PBEsol predicts that Lu2Al2GaN5 (R-3m) (-3.6% uniaxial strain along [1-100]) has an energy relative to the unstrained structure of 13.90 meV atom⁻¹ and an axial stress under uniaxial loading (tensile positive) of -12.29 GPa.
LDA (VWN) predicts that Hf2NNb (#65) has an electronic DOS in a window of about ±0.2 eV centered on the Fermi energy of 0.538 states/eV per atom and an average v_F of 3.404 10⁵ m/s.
WC predicts that CNSn2Zr4 (#164) has an electronic DOS in a window of about ±0.2 eV centered on the Fermi energy of 0.400 states/eV per atom.
r²SCAN+D3(BJ) gives CuAgSe4O10 (P-1) a Cu–neighbour distance averaged over the 4 closest atoms of 1.932 Å.